{"compound": "beta-Si3N4", "space_group": "P63/m", "system": "Ir on Si's site, charge 0, spin 1/2, about Cs symmetry, nucleus: N with 2 Si at 1.73 Å and 1 Ir at 2.03 Å, 2.03 Å from the atom with the most spin", "method": "r2SCAN on HSE06 geometries", "¹⁴N NQCC [MHz]": -3.23, "integrated spin magnetization in the atom's Voronoi volume [electrons]": 0.055}
{"compound": "amorphous gallium zinc oxide with an atomic Ga:Zn ratio of 1:1", "system": "Ga atom (bonded to 4 O; 3.00 Å from the defect) at an O vacancy (charge +2; the missing O was bonded to 2 Ga and 1 Zn; nearest metals Ga at 3.0 Å, Zn at 3.0 Å, Ga at 3.0 Å, Ga at 3.0 Å and Ga at 3.7 Å)", "method": "HSE06 on r2SCAN geometries", "remark": "such values missed their lab check; a learned potential made the glass; includes a lasting rearrangement of the glass", "⁷¹Ga C_Q [MHz]": -12.3}